Computed values

## InAs/In0.375Ga0.625As0.5Sb0.5 heterojunction, (110) orientation, at the in-plane lattice constant of InAs
HSE06 + spin-orbit coupling results
electron barrier from the first layer into the second: 0.344 eV
hole barrier from the first layer into the second: -0.390 eV
theoretical first layer's gap: 0.300 eV
theoretical second layer's gap: 0.254 eV

## ML SnSe contacted by Ni (111)
r²SCAN+rVV10 with HSE06 band edges results
remark: the sheet didn't stay whole; this method failed a lab check: a barrier's change between two contacts, against spectra
electron barrier: 0.528 eV
hole barrier: 1.017 eV

## Y0.7Ti0.3O1.65/GaN heterojunction
r²SCAN with hybrid band edges results
remark: a learned potential made the glass
hole barrier: 1.059 eV

## CdZnTe2 (110)/WSi2 interface
r²SCAN with HSE06 band edges results
remark: this method failed a lab check: a barrier's change between two contacts on one III–V crystal; this method failed a lab check: a barrier's change between two nitrides or other such compounds on Si or Ge
electron barrier: 0.68 eV
hole barrier: 0.79 eV